formula	space group	case	functional	result	measured
Nb₄Ni	#12	-	PBEsol	density of states within about 0.2 eV of the Fermi level 0.939 states/eV per atom; shear modulus (Hill average) 57.16 GPa; Young's modulus (Hill average) 155.4 GPa; Poisson's ratio (Hill average) 0.359; longitudinal speed of sound in a polycrystal 5.412 km/s; transverse speed of sound in a polycrystal 2.539 km/s	-
MgZn₂Sn₃O₆	#42	-	r2SCAN	static permittivity 9.8	-
Mg3Hg3Se4Te2	P3m1	-	r2SCAN	lowest optical phonon at the zone centre (negative if imaginary) 15.36 cm⁻¹	-
rutile ruthenium dioxide	-	-1.5% biaxial strain in the (001) plane	HSE06	theoretical band gap 0.00 eV	unstrained RuO2 (rutile, P42/mnm): band gap 0 eV (metallic, no gap)